Simulation summary

Compound & Symmetry & Method & Partial DOS of Ba 5d states at E_F per eV and Ba atom & Partial DOS of Y 4d states at E_F per eV and Y atom & Partial DOS of Mn 3d states at E_F per eV and Mn atom & Partial DOS of S 3p states at E_F per eV and S atom \\
\hline
rhombohedral Ba3YMnS6 & R-3c & r²SCAN+rVV10 & 0.074 & 0.021 & 1.01 & 0.35 \\